Computed values

| compound | case | theory | remark | C_Q (e²qQ/h) of ⁷¹Ga [MHz] |
|---|---|---|---|---|
| amorphous In-Ga oxide (In:Ga = 1:5) | Ga atom (bonded to 5 O at 1.89 to 2.00 Å), defect-free, quenched sample 6 | LAK on r²SCAN geometries | such values missed their lab check; a learned potential made the glass | 13.0 |
| amorphous Ga-Zn-O with Ga:Zn = 2:1 | Ga atom (bonded to 4 O; 3.37 Å from the defect) at interstitial H (charge -1; as H on metal; nearest metals Zn at 1.7 Å, Ga at 1.7 Å, Ga at 2.8 Å, Ga at 3.0 Å and Ga at 3.4 Å) | HSE06 on r²SCAN geometries | such values missed their lab check; a learned potential made the glass; usually not the lowest form at this charge | 7.6 |